Crystal & Symmetry & Theory & Result \\
\hline
Tl$_{4}$ScCl$_{7}$ (thallium scandium chloride) & C2/m & DFT-HSE06 & computed lowest direct bandgap 3.67 eV; bandgap calculated with spin–orbit coupling (SOC) 3.60 eV; computed minimum vertical band gap in the presence of SOC 3.63 eV \\
La(SeO$_{3}$)Cl & Pnma & r2SCAN with spin–orbit coupling & valence-band spin splitting 0.00 meV; valence-band spin-splitting strength α$_{v}$ 0.00 eV Å; conduction-band spin splitting 0.00 meV; spin-splitting coefficient α$_{CB}$ 0.00 eV Å \\